Ba8W3Re2O24 [R-3m]; r2SCAN meta-GGA (remark: has imaginary modes; without LO-TO splitting); ω_max(Γ) 932 cm-1
Cd2HgTe3 [Cc]; r2SCAN+rVV10 (remark: without LO-TO splitting); ω_max(Γ) 155 cm-1
MnPt7 [Fm-3m]; r2SCAN meta-GGA (remark: without LO-TO splitting); ω_max(Γ) 203 cm-1
BaF8MgZn2 [P-1]; r2SCAN meta-GGA (remark: without LO-TO splitting); ω_max(Γ) 508 cm-1
MgNaO6WY [P21]; r2SCAN meta-GGA (remark: without LO-TO splitting); ω_max(Γ) 864 cm-1
Ca2SiSe4 [Ama2]; r2SCAN+rVV10 (remark: without LO-TO splitting); ω_max(Γ) 438 cm-1
YAl3Cl12 [P3112]; r2SCAN+rVV10 (remark: without LO-TO splitting); ω_max(Γ) 585 cm-1
K2NiF4-type Ca2SiO4 [I4/mmm]; r2SCAN meta-GGA (remark: without LO-TO splitting); ω_max(Γ) 742 cm-1
BaAg(SeO3)2 [C2/c]; r2SCAN meta-GGA (remark: has imaginary modes; without LO-TO splitting); ω_max(Γ) 855 cm-1
In2O7P2 [P21/c]; r2SCAN meta-GGA (remark: without LO-TO splitting); ω_max(Γ) 1229 cm-1
In2S3TeZn [P2/m]; r2SCAN+rVV10 (remark: without LO-TO splitting); ω_max(Γ) 355 cm-1
AsO6ScSr2 [Fm-3m]; r2SCAN meta-GGA (remark: without LO-TO splitting); ω_max(Γ) 813 cm-1
Sr2PbF6 [Immm]; r2SCAN meta-GGA (remark: without LO-TO splitting); ω_max(Γ) 332 cm-1
B2LaRh3 [P6/mmm]; r2SCAN meta-GGA (remark: without LO-TO splitting); ω_max(Γ) 549 cm-1
C4Fe3O12Sr [R3]; r2SCAN+U (remark: without LO-TO splitting); ω_max(Γ) 1504 cm-1
Zn2Ge3O8 [C2/m]; r2SCAN meta-GGA (remark: without LO-TO splitting); ω_max(Γ) 770 cm-1